DFT-PBEsol gives perovskite-type SrTiO3 in which sodium replaces 2 of the strontium atoms and tantalum replaces 2 of the titanium atoms in 8 formula units (single SQS, relaxed to zero stress) (remark: not checked against measurements) an energy measured from the phase-separated perovskites 0.75 SrTiO3 + 0.25 NaTaO3 of 43.8 meV per formula unit.